Simulation summary

With rev-vdW-DF2, we obtain for CH₃C(CH₂)CH₃* on Mo(321) (remark: this method missed its lab check on binding energies) a G_ads (harmonic), 10 Pa, 200 °C of -0.44 eV, a G_ads (harmonic), 10 Pa, 300 °C of -0.19 eV and a G_ads (harmonic), 10 Pa, 400 °C of 0.07 eV.